Y2NiRu3 [R-3m, rhombohedral] by DFT-r2SCAN -> density 8.79 g/cm³, energy above competing phases -7 meV/atom, cohesive energy 5.64 eV/atom, states at Fermi level 0.49 per eV per atom